Calculated properties

At the HSE06 hybrid DFT level, In on Hf's site near the interface of amorphous HfO2 on amorphous In2O3 (1.3 Å into the amorphous HfO2 from interface 1, at a site bonded to 6 O) (remark: one site in one model) shows an integrated spin density in charge state -1 of 0.00 μ_B, a nearest-neighbor distance of the In atom, to O, charge state -1 of 2.077 Å and an intrinsic atomic orbital charge, In atom, q = -1 of 1.16 e. According to HSE06 hybrid DFT, a Si dangling bond (backed by three O) with added F near the interface of nitrided SiO2 on Si0.75Ge0.25(110) strained to Si (6.1 Å into the amorphous SiO2 from interface 1) (remark: one site in one model) has an integrated spin density in charge state 0 of 0.00 μ_B, a nearest-neighbor distance of the F atom, to Si, charge state 0 of 1.578 Å and an intrinsic atomic orbital charge, F atom, q = 0 of -0.54 e. According to HSE06 hybrid DFT, Sn on Zn's site near the interface of amorphous Al2O3 on amorphous InGaZn4O7 (0.3 Å into the amorphous Al2O3 from interface 2, at a site bonded to 3 O) (remark: one site in one model) has an integrated spin density in charge state 0 of 0.00 μ_B, a nearest-neighbor distance of the Sn atom, to O, charge state 0 of 2.200 Å and an intrinsic atomic orbital charge, Sn atom, q = 0 of 1.08 e. According to HSE06 hybrid DFT, an interstitial C atom close to the interface between SiO2 and 4H-SiC(11-20) (1.3 Å into the amorphous SiO2 from interface 2, bonded to 1 C + 1 H + 1 O + 1 Si at charge +2, bonded to 1 O + 2 Si at charge -2) (remark: one site in one model) has an integrated spin density in charge state -2 of 0.00 μ_B, a nearest-neighbor distance of the C atom, to O, charge state -2 of 1.447 Å and an intrinsic atomic orbital charge, C atom, q = -2 of -0.76 e. According to HSE06 hybrid DFT, the Si_Hf defect near the orthorhombic Hf0.5Zr0.5O2(100)/amorphous SiO2 interface (0.1 Å into the amorphous SiO2 from interface 1, at a site bonded to 6 O) (remark: one site in one model) has an integrated spin density in charge state -1 of 1 μ_B, a nearest-neighbor distance of the Si atom, to O, charge state -1 of 1.588 Å, an intrinsic atomic orbital charge, Si atom, q = -1 of 1.78 e and a maximum on-site spin moment from Hirshfeld partitioning, on Zr, charge state -1 of 0.47 μ_B. According to HSE06 hybrid DFT, V_As close to the interface of Al2O3 and As-terminated GaAs(001) (3.6 Å into the GaAs from interface 1, the upper As-terminated (001) face of GaAs against Al2O3, at a site bonded to 4 Ga) (remark: one site in one model; the defect moves or rebonds away from this site) has an integrated spin density in charge state -2 of 1 μ_B, a smallest Ga-Ga interatomic distance across the vacant site (charge state -2) of 2.42 Å and a maximum on-site spin moment from Hirshfeld partitioning, on As, charge state -2 of 0.66 μ_B. According to HSE06 hybrid DFT, N-on-O substitution close to the Al2O3/GaN(0001) heterointerface (1.1 Å into the amorphous Al2O3 from interface 2, the N face, (000-1), of GaN against Al2O3, at a site bonded to 3 Al) (remark: one site in one model) has an integrated spin density in charge state -1 of 0.00 μ_B, a nearest-neighbor distance of the N atom, to Al, charge state -1 of 1.749 Å and an intrinsic atomic orbital charge, N atom, q = -1 of -1.17 e. At the HSE06 hybrid DFT level, C on O's site with added H near the interface of amorphous Al2O3 on bixbyite In2O3(001) (6.2 Å into the bixbyite In2O3 from interface 1) (remark: one site in one model) shows an integrated spin density in charge state +2 of 1 μ_B and a maximum on-site spin moment from Hirshfeld partitioning, on C, charge state +2 of 0.38 μ_B. At the HSE06 hybrid DFT level, V_N near the HfO2/GaN(0001) interface (4.1 Å into the GaN from interface 1, the Ga face, (0001), of GaN against HfO2, at a site bonded to 4 Ga) (remark: one site in one model) shows an integrated spin density in charge state -1 of 0.00 μ_B and a smallest Ga-Ga interatomic distance across the vacant site (charge state -1) of 2.64 Å. At the HSE06 hybrid DFT level, the H interstitial at SiO2/polar Al0.25Ga0.75N interfaces (0.0 Å into the amorphous SiO2 from interface 2, the N face, (000-1), of Al0.25Ga0.75N against SiO2, bonded to 1 O at charge +1, bonded to 1 N at charge -1) (remark: one site in one model; its depth differs with its charge) shows an integrated spin density in charge state +1 of 0.00 μ_B, a nearest-neighbor distance of the H atom, to O, charge state +1 of 0.968 Å and an intrinsic atomic orbital charge, H atom, q = +1 of 0.44 e. At the HSE06 hybrid DFT level, O vacancy with 2 added F atoms near the amorphous HfO2/amorphous SiO2 interface (2.7 Å into the amorphous HfO2 from interface 1) (remark: one site in one model) shows an integrated spin density in charge state +2 of 0.00 μ_B. At the HSE06 hybrid DFT level, a SH-treated Ga dangling bond (N3 back-bonded) near the SiO2/GaN interface on the polar faces (0.6 Å into the GaN from interface 1, the Ga face, (0001), of GaN against SiO2) (remark: one site in one model; the passivant also bonds to other atoms; its depth differs with its charge) shows an integrated spin density in charge state 0 of 0.00 μ_B. According to HSE06 hybrid DFT, an interfacial N dangling bond backed by two Si and one Ga, with F added, in Si3N4 on the polar faces of GaN (1.1 Å into the amorphous Si3N4 from interface 1, the Ga face, (0001), of GaN against Si3N4) (remark: one site in one model; the defect moves or rebonds away from this site) has an integrated spin density in charge state 0 of 0.00 μ_B, a nearest-neighbor distance of the F atom, to N, charge state 0 of 1.435 Å and an intrinsic atomic orbital charge, F atom, q = 0 of -0.23 e. At the HSE06-D3(BJ) on r2SCAN+rVV10 geometries level, one HF molecule on free-standing graphene with a trivacancy (in its physisorption well) (remark: the molecule can also react with the sheet) shows a M_tot (spin) of 1 μ_B. At the HSE06 hybrid DFT level, V_O near the HfO2/GaAs(110) interface (2.0 Å into the amorphous HfO2 from interface 1, the upper (110) face of GaAs against HfO2, at a site bonded to 3 Hf) (remark: one site in one model) shows an integrated spin density in charge state +2 of 0.00 μ_B and a smallest Hf-Hf interatomic distance across the vacant site (charge state +2) of 3.79 Å. At the HSE06 hybrid DFT level, S on Si's site with added H near the interface of Si4O5N2 on Si(001) (2.9 Å into the Si from interface 1) (remark: one site in one model) shows an integrated spin density in charge state 0 of 1 μ_B and a maximum on-site spin moment from Hirshfeld partitioning, on Si, charge state 0 of 0.30 μ_B.